Computed values

rev-vdW-DF2 run on bilayer of α-In2Se3-type In2S3 (fourfold side down) on α-In2Se3-type In2S3 (fourfold side up) in AcBbA AbBcA stacking, ε_biaxial = +2%, registry given bottom first, anions in caps (remark: not checked against measurements; a layer's own planes slip at some shifts, so it may keep its form only by symmetry) finished: relative energy (AcBbA BcCaB stacking taken as zero) = 99.31 meV per unit cell, vertical separation between the closest atomic planes of neighboring layers = 3.743 angstrom